DFT results

Crystal  Space group  Method  Remark  ω_max(Γ) [cm-1]
Ru2Ni2LaBaGe4  C222  MACE-MPA-0 (machine-learned potential)  without LO-TO splitting  230